Simulation summary

Task: estimate the evGW0 result for AgHg2AlTe4 (space group I-42m).
Answer: calculated band gap Eg 1.08 eV

Q: What does r2SCAN+rVV10 give for Br6 Li3 Sc1 (space group C2)?
A: The ε_STH − ε_VBM is 2.09 eV, the EST (hole) is 0.65 eV and the activation energy for hole hopping is 0.187 eV.

Q: What does r2SCAN+U give for a (01-12)-oriented Ba1 Co1 O2 surface (space group P3_121) (remark: with the H2O and NH3 split)?
A: The E_ads(H2O) − E_ads(NH3) on a metal or metalloid ion is -1.09 eV.

Q: What does DFT (r2SCAN) give for a dilute Al solute in Ge1 Nb1 (space group P2_13)?
A: The solution energy of Al is 0.26 eV, the E_sol(Al) at the solubility limit is 0.62 eV and the misfit volume of Al is -1.0 Å³.